Calculated properties

DFT (PBE) gives a sheet of SnPbTe2 (remark: doubtful) an electron affinity of 3.38 eV. PET-OMat-S (machine-learned potential) gives NbFeSn2O6 (Pmm2) a lowest optical phonon at the zone centre (negative if imaginary) of -107.6 cm⁻¹. DFT (PBE) gives ordered In1.5Al0.5O3 (R3) (under uniaxial strain of -1.6% in the [0001] direction) a lattice constant a of 5.404 Å, a lattice constant c of 14.02 Å, a density of 6.567 g/cm³, a mean distance to the nearest neighbour of 2.014 Å, a shortest distance from Al to its first shell of neighbours of 1.936 Å and a longest distance from Al to its first shell of neighbours of 2.001 Å. PET-OMat-S (machine-learned potential) predicts that Ca2Ag3Ga3 (Pm) (+3% biaxial strain in the (010) plane) has an energy relative to the unstrained cell of 8.137 meV/atom and a mean in-plane stress, positive in tension of 1.959 GPa.